{"formula": "reaction cyclo[C(CH3)CH2CHCHCHCH]* → PhMe* + H* on Mo(110)", "xc": "harmonic transition-state theory on RPBE//rev-vdW-DF2", "base-10 logarithm of the forward reaction rate constant in s⁻¹ at 200 °C": 13.0, "base-10 logarithm of the forward reaction rate constant in s⁻¹ at 300 °C": 13.0, "base-10 logarithm of the forward reaction rate constant in s⁻¹ at 400 °C": 13.1, "log10 of the reverse reaction rate per site in s⁻¹ at unit coverages and 300 °C": 3.7}
{"formula": "SiClN(CH3)2* → N(CH3)2* + SiCl* step on Si-terminated RhSi(011), MnP prototype, with b < a < c", "xc": "harmonic transition-state theory on rev-vdW-DF2", "remark": "this method missed its lab check on barriers", "base-10 logarithm of the forward reaction rate constant in s⁻¹ at 200 °C": 7.6, "base-10 logarithm of the forward reaction rate constant in s⁻¹ at 300 °C": 8.7, "base-10 logarithm of the forward reaction rate constant in s⁻¹ at 400 °C": 9.4}